{"formula": "Mg2NiAg3", "sg": "#166", "case": "using the Mg2NiCu3 cell parameters", "xc": "DFT-HSE06", "remark": "without LO-TO splitting", "highest optical phonon frequency at Γ [cm-1]": 436}
{"formula": "VW2CN2", "sg": "#38", "case": "using the NbW2CN2 cell parameters", "xc": "DFT-PBEsol", "electron-phonon interaction constant lambda": 0.422, "mean free path of electrons at room temperature [nm]": 5.778}
{"formula": "TiWGe2Si2", "sg": "C2", "xc": "HSEsol", "average DOS within approximately ±0.2 eV of the Fermi level [states/eV per atom]": 0.210}
{"formula": "Cs3TlF4", "sg": "#160", "xc": "TM", "reciprocal of the direction-averaged inverse hole effective mass [m_0]": 1.256}
{"formula": "ordered MgZnSn0.5Si0.5O4", "sg": "#12", "xc": "rigid-ion Morse (force field)", "average volume per atom [Å³ per atom]": 11}
{"formula": "ordered AgAlS1.5Te0.5", "sg": "#5", "xc": "DFT-HSE06", "conduction-band effective mass [m_0]": 0.22}
{"formula": "In3Al2P3Sb2", "sg": "R3m", "xc": "HISS", "calculated electronic band gap [eV]": 0.6}
{"formula": "BePbPAs", "sg": "#24", "xc": "DFT-r2SCAN", "average volume per atom [Å³ per atom]": 22}
{"formula": "Co2NbV", "sg": "#123", "xc": "PET-OMat-S (machine-learned potential)", "average volume per atom [Å³ per atom]": 13}
{"formula": "Sc3CoAl3SiGe", "sg": "#174", "xc": "DFT-HSE06", "bulk modulus [GPa]": 113}
{"formula": "ZrInSb2", "sg": "#38", "xc": "DFT-r2SCAN", "average volume per atom [Å³ per atom]": 25}
{"formula": "BaCo2C2", "sg": "#139", "xc": "DFT-r2SCAN", "lowest zone-center optical phonon frequency (negative if imaginary) [cm-1]": 88.06}